Simulation summary

## 4H-SiC (space group P63mc), B on C's site next to Cl on C's site, 4H polytype, charge 0, C1 symmetry, local vibrational mode: the only one, mainly a stretch of Si-B
DFT-r2SCAN results
remark: may lie within the host's longitudinal optical band
isotope shift of the harmonic wavenumber (¹⁰B in place of ¹¹B at the defect's B): 33.5 cm-1
isotope shift of the harmonic wavenumber (³⁰Si in place of ²⁸Si at a Si 1.85 Å from the defect's B): -4.1 cm-1

## gaseous WI3
PBE0-D3(BJ) results
dipole moment: 0.00 D
HOMO energy: -6.36 eV
computed HOMO-LUMO gap: 2.98 eV
zero-point energy: 4.7 kJ/mol
standard entropy at 298 K: 397 J/(mol K)